DFT results

## isolated Au(ads) on biaxially strained Mo(110) (ε = −3%, compressive)
transition-state theory on PBEsol with r²SCAN+rVV10's prefactor results
remark: not checked against measurements
per-path rate constant for hopping in the lowest-barrier direction at 25 °C: 5e+07 s⁻¹
per-path rate constant for hopping in the lowest-barrier direction at 100 °C: 3.1e+08 s⁻¹
per-path rate constant for hopping in the lowest-barrier direction at 250 °C: 2.5e+09 s⁻¹
per-path rate constant for hopping in the lowest-barrier direction at 400 °C: 8.1e+09 s⁻¹

## amorphous In-Ga-Zn oxide (In:Ga:Zn = 5:1:3), In atom (with a share of the trapped electrons; neighbours O at 2.17, 2.20, 2.34, 2.41 and 2.56 Å; nearest metal In at 3.03 Å; 1.94 Å from the defect) at an O vacancy (charge 0; the missing O was bonded to 2 In, 1 Ga and 1 Zn; nearest metals In at 1.7 Å, In at 1.9 Å, Zn at 2.6 Å, Ga at 3.2 Å and Ga at 3.3 Å)
DFT-r2SCAN results
remark: not checked against measurements; a learned potential made the glass; with the core hole its sign may differ
initial-state ΔBE(In 1s) vs. the In mean in the defect-free film: 0.50 eV
In 1s binding energy shift without final-state effects, relative to the same atom in the absence of the defect: 0.05 eV

## AlN (10-10) surface, otherwise clean, reaction SiH4(g) + NH2* → NH(SiH3)* + H2(g) (exchange with a surface group; the two bonds swap partners) at a surface Al atom, H* on an N next to the site, 1.23 nm² cell
RPBE//r²SCAN+rVV10 results
remark: not checked against measurements; other bonds change too
E_a (relative to the adsorbed state): 1.67 eV
ΔE‡ measured from the infinitely separated reactants: 1.61 eV
reverse barrier from the adsorbed products: 2.05 eV

## reaction Rh(MeCp)(chd)* → Rh(chd)* + (MeCp)* on Rh(100), chd: 1,3-cyclohexadiene
RPBE//rev-vdW-DF2 results
remark: this method puts whole depositions too far uphill; an adsorbed state has a lower form, perhaps behind a barrier
reaction energy with each species adsorbed separately: -1.94 eV

## α-quartz GeO2, N(O)–Y(Ge) center, charge 0, spin 1, about C1 symmetry, nucleus: Y with 5 O at 2.04 to 2.84 Å and 1 N at 2.56 Å, part of the defect, 2.56 Å from the atom with the most spin
DFT-HSE06 results
remark: the isotropic part lacks core polarization
yttrium-89 principal hyperfine coupling closest to zero: 0.37 MHz
intermediate-magnitude principal value of the ⁸⁹Y hyperfine tensor: 1.05 MHz
⁸⁹Y hyperfine A-tensor eigenvalue of largest magnitude: 1.12 MHz

## zinc-blende GaAs [F-43m], Na on Ga's site, in its lowest form at each charge
DFT-r2SCAN results
remark: the spin is unsure
lowest principal value of the force dipole tensor at defect charge q = 0 (positive when it dilates the crystal): 4.8 eV
middle principal value of the elastic dipole tensor P_ij at q = 0 (positive = expands the crystal): 5.4 eV
highest principal component of the elastic dipole tensor, P_max (charge state 0, positive for expansion of the host): 8.4 eV

## amorphous SiO2 with 4.1 F per nm², C atom (bonded to 3 H and O) of intact adsorbed Hf(MeCp)2Me(OMe), coverage 0.69 per nm²
r²SCAN+rVV10 results
remark: one small patch, and a learned potential made the glass; the surface is metastable, as it has a lower form; partly dissociated, with a bond stretched by over 18%
C-H bond length (min): 1.08 angstrom
largest bond length d(C–H): 1.09 angstrom
internuclear distance of the carbon-oxygen bond: 1.43 angstrom
height above the topmost non-hydrogen atom of the adsorbate-free surface: -0.4 angstrom

## zincblende AlP, point defect Fe(Al), neutral charge state, spin moment 5 μ_B, defect density 1×10²⁰ cm⁻³
HSE06 (partly with r²SCAN force constants) + T-matrix and Boltzmann transport results
remark: the same calculation in r2SCAN missed its lab check; leaves out scattering by the defect's spin or reorientation
reduction in lattice thermal conductivity at 300 K: 40 %
added lattice thermal resistivity Δ(1/κ_L) at 300 K: 6.2 m K/kW

## monoclinic ZrO2, point defect Ga(Zr), charge +1, spin 1, about C1 symmetry, nucleus: O with 3 Zr at 2.03 to 2.18 Å, 2.89 Å from the atom with the most spin
DFT-HSE06 results
remark: a lower, rearranged state exists
¹⁷O isotropic hyperfine coupling constant: -2.31 MHz
A_dip(¹⁷O) (A∥ = A_iso + 2A_dip): -2.39 MHz
¹⁷O NQCC: -0.97 MHz
η: 0.55
site spin magnetisation (Voronoi-cell integration): 0.025 electrons
integrated s spin density inside the atomic PAW sphere: 0.001 electrons

## 4H-SiC, C(Si)–F(C) center, 4H polytype, charge +2, spin 1/2, on the hexagonal site of Si and the quasi-cubic site of C, about Cs symmetry, nucleus: Si with 4 C at 1.89 to 1.97 Å, 3.16 Å from the atom with the most spin
PBEsol on HSE06 geometries results
remark: the isotropic part lacks core polarization
²⁹Si a_iso: -129 MHz
b(²⁹Si) (A∥ = a + 2b): -4.35 MHz

## initially bare Ir(100), after adsorbing 6.8 O per nm², 1.18 nm² cell
r²SCAN+rVV10 results
avg. Bader partial charge, added O on 2 Ir: -0.75 e
d(O-Ir), mean for added O bonded to 2 Ir: 1.906 angstrom

## gas-phase ligand exchange Ir(EtCp)(CO)2 + Al(CH3)3 → Ir(CH3)(CO)2 + Al(EtCp)(CH3)2
transition-state theory with Eckart tunneling on PW6B95-D3(BJ)//ωB97X-D3(BJ) results
remark: not checked against measurements
log10 of the bimolecular rate constant in cm³/(molecule·s) at 100 °C (high-pressure limit): -31.3
log10 of the bimolecular rate constant in cm³/(molecule·s) at 200 °C (high-pressure limit): -27.4
log10 of the bimolecular rate constant in cm³/(molecule·s) at 300 °C (high-pressure limit): -25.3
log10 of the bimolecular rate constant in cm³/(molecule·s) at 400 °C (high-pressure limit): -23.9

## β-Ga2O3, point defect Bi(Ga), 6-fold O-coordinated Ga site, mean distance 2.00 Å, total magnetic moment 1 μB for q = +1 and 0 μB for q = 0
HISS results
remark: such values missed their lab check
emission linewidth at 0 K for electron capture by the +1 charge state: 0.60 eV

## AlRh [Pm-3m, no. 221], neutral point defect V(Al), chemical potentials bounded by the elemental phases or spontaneous vacancy formation, competing compounds not considered
optB86b-vdW on r²SCAN geometries results
remark: not checked against measurements
E_f (Rh-rich): 0.00 eV
E_f (Al-rich): 1.73 eV

## BaTiO3 in the perovskite structure with 6 Nd and 6 Al substituting for Ba and Ti, respectively, per 8 f.u., one quasi-random cell, stress-free, space group Ama2, pseudocubic axes a ≤ b ≤ c
PBEsol on r²SCAN+rVV10 geometries results
remark: not checked against measurements
mean Born effective charge Z*_aa of Ba: 2.71 e
mean barium dynamical effective charge along the b axis: 3.04 e
avg. Ba Born effective charge (BEC, cc component): 3.04 e
mean Born effective charge Z*_aa of Nd: 4.24 e
mean neodymium dynamical effective charge along the b axis: 4.27 e
avg. Nd Born effective charge (BEC, cc component): 4.27 e

## SiO2/Si(001), O atom (bonded to 2 Si at 1.61 to 1.63 Å with an angle of 152°; 3.2 Å from the defect's centre; 0.4 Å into the amorphous SiO2 from the interface) at a regular Si-Si bond with added H (charge +1; 0.1 Å into the Si from the interface) in a stack
HSE06 ΔSCF results
remark: atoms' shifts narrowly missed their lab check; one small model of the interface; the passivant doesn't stay bonded at the defect; the named bond stays whole, and another breaks
O 1s CLS vs. the same atom with the defect absent: 0.83 eV

## Pd2Si [P-62m, no. 189], point defect C(i), C in its ground-state site, adjacent to 2 Si and 3 Pd, diamond as the carbon reference state
PBEsol on rescaled r²SCAN geometries results
remark: not checked against measurements
solution energy without ZPE correction: 2.60 eV

## cassiterite (SnO2), point defect Mg(Sn), N↑ − N↓ equivalent to 2 μB at q = 0 and 1 μB at q = -1
DFT-HSE06 results
remark: the carrier changes its orbital on the way; from an extrapolated curve; such barriers missed their lab check, and real ones can be far lower
classical electron-capture energy barrier from the crossing of the configuration-coordinate curves, initial charge 0: 0.07 eV
classical barrier to hole trapping by the defect in charge state -1, from configuration-coordinate curves: 0.00 eV

## Si(110), with one H on each top Si atom, etch step (*Si)Si(OH)3 + H2O(g) → *SiH + Si(OH)4(g) (H2O breaking the last Si-Si back bond; once the site has reacted with 2 H2O), 1.25 nm² cell
r²SCAN+rVV10 results
zero-point energy term ΔZPE in the reaction barrier from the adsorbed state: 0.01 eV
zero-point energy correction to the TS energy with respect to the isolated reactants: 0.12 eV
change in zero-point energy upon adsorption, before reaction: 0.11 eV

## amorphous Ga-Zn oxide (Ga:Zn = 1:1), Ga atom (bonded to 4 O; 3.69 Å from the defect) at an O vacancy holding one H (charge +1; as H on metal; the missing O was bonded to 2 Ga and 1 Zn; nearest metals Ga at 1.8 Å, Zn at 2.0 Å, Ga at 2.8 Å, Ga at 3.5 Å and Ga at 3.6 Å)
HSE06 on r²SCAN geometries results
remark: such values missed their lab check; a learned potential made the glass; the sign means little, as η is near 1
C_Q(⁷¹Ga): -10.3 MHz

## the aqueous cleavage of the Si-N bond of SiF3-NHSiH3 (a cluster model of silicon nitride) by H3PO4 with H3O⁺, 3 further explicit waters, etchant at 1 mol/L, its parts already together, associative path
ωB97M-V/SMD//B3LYP-D4 results
remark: this method missed its lab check
Gibbs free energy of the reactant complex relative to the separated reactants at 25 °C: 34.1 kJ mol⁻¹
G(first intermediate, adduct) − G(separated reactants) at 25 °C: 22.5 kJ mol⁻¹
Gibbs free energy change from the isolated reactants to the second transition state (hydrogen transfer) at 25 °C: 40.3 kJ mol⁻¹
ΔG of the second intermediate vs. separated reactants (adduct, 25 °C): -3.6 kJ mol⁻¹
ΔG(25 °C) for separated reactants → TS3 (H transfer accompanying Si–O formation): 4.9 kJ mol⁻¹
Int3 adduct free energy vs. free reactants (25 °C): -32.1 kJ mol⁻¹

## amorphous ternary oxide containing indium and gallium in a mole ratio of 1 to 2, O atom (bonded to 2 In and 2 Ga; 2.49 Å from the defect) at interstitial H (charge +1; as a hydroxyl; nearest metals Ga at 2.3 Å, In at 2.6 Å, In at 2.6 Å, Ga at 2.7 Å and Ga at 2.7 Å)
HSE06 on r²SCAN geometries results
remark: such values missed their lab check; a learned potential made the glass
¹⁷O quadrupolar coupling constant C_Q: 1.06 MHz

## amorphous In2O3 (a-In2O3), O atom (bonded to 4 In; 2.46 Å from the defect) at an O vacancy holding two H (charge +2; as one H on metal and a hydroxyl; the missing O was bonded to 4 In; nearest metals In at 2.1 Å, In at 2.1 Å, In at 2.4 Å, In at 2.6 Å and In at 3.5 Å)
HSE06 on r²SCAN geometries results
remark: such values missed their lab check; a learned potential made the glass
¹⁷O quadrupolar coupling constant C_Q: -1.86 MHz

## the reaction AlH2(N(CH3)3)* → AlH(N(CH3)3)* + H* on Al/Cu-terminated η2-CuAl(001) (axes b < c < a)
harmonic transition-state theory on optB88-vdW//rev-vdW-DF2 results
remark: the same calculation in rev-vdW-DF2 missed its lab check on barriers
log10 of the forward rate coefficient in s⁻¹ at 200 °C: 6.5
log10 of the forward rate coefficient in s⁻¹ at 300 °C: 7.7
log10 of the forward rate coefficient in s⁻¹ at 400 °C: 8.6
300 °C reverse rate constant per site at unit coverages, log10(k/s⁻¹): 8.3

## ordered Hf0.5Zr0.5O2 [Pc, no. 7], Sr(Hf)–H(i) center, polar orthorhombic phase, Hf and Zr in alternate (001) planes, charge 0, spin 1/2, about C1 symmetry, nucleus: Zr with 7 O at 2.02 to 2.31 Å, 2.1 Å from the atom with the most spin
r²SCAN on HSE06 geometries results
remark: this charge is never the stable one; the isotropic part is numerically unsure by about 3 MHz; the isotropic part lacks core polarization; in a test radical the isotropic part was over 25% off the all-electron value
a_iso(⁹¹Zr): 12.9 MHz

## a-InGaZnO (In:Ga:Zn = 1:4:1), Ga atom (bonded to 5 O; to 4 O without the defect; 2.34 Å from the defect) at interstitial H (charge +1; as a hydroxyl; nearest metals Ga at 2.3 Å, Ga at 2.4 Å, Ga at 2.7 Å, Ga at 3.0 Å and Ga at 3.0 Å)
DFT-r2SCAN results
remark: such values missed their lab check; a learned potential made the glass
C_Q(⁷¹Ga): -32.5 MHz
quadrupole asymmetry parameter η: 0.50

## tetragonal perovskite TiBaO3, point defect Mn(i)
r²SCAN with HSE06 band edges results
remark: the perfect host is probably unstable at 0 K; a lower state may be missing; such peaks were too low in GaN
PL band maximum ħω_max for radiative capture of a VBM hole in charge state +2: 2.33 eV

## rutile TiO2 [P42/mnm], Mo on Ti's site, charge -1, spin 3/2, about D2h symmetry, nucleus: O with 3 Ti at 1.93 to 2.02 Å, 3.48 Å from the atom with the most spin, mean of 4 alike
DFT-HSE06 results
remark: the sign means little, as η is near 1
¹⁷O NQCC: 1.67 MHz
η: 0.91

## Al3Zr [Pm-3m], interstitial N next to a vacancy of Al
DFT-PBEsol results
remark: not checked against measurements
relative formation energy of N (most stable site = 0) under extreme Al-rich conditions, at which a native defect forms at no energy cost: 0.76 eV
relative formation energy of N (most stable site = 0) under extreme Zr-rich conditions, at which a native defect forms at no energy cost: 0.01 eV
formation energy relative to the most stable N site, at the midpoint of the chemical potential range: 0.24 eV

## diamond-cubic Ge [Fd-3m, no. 227], Bi(Ge)–Sn(Ge) center, at the measured lattice, charge +1, atom: Bi with 3 Ge at 2.67 to 2.68 Å and 1 Sn at 2.81 Å, part of the defect
DFT-r2SCAN results
QTAIM atomic charge of Bi in the ground state: -0.05 e

## regular As-As bond with added H and F near the interface of Al2O3 on As-terminated In0.5Ga0.5As(001), 1.2 Å below the upper Al2O3/As-terminated In0.5Ga0.5As(001) interface (interface 1), in the In0.5Ga0.5As
DFT-r2SCAN results
remark: one site in one model; shallow levels aren't counted; includes a wider rearrangement of the stack
lowest-energy charge state over the entire In0.5Ga0.5As bandgap: 0.00 e

## the gas-phase dissociation WOCl4(py) → WCl4(py) + O, py: pyridine
B2GP-PLYP-D3(BJ)//ωB97X-D3(BJ) results
remark: not checked against measurements
bond dissociation energy at 0 K: 6.15 eV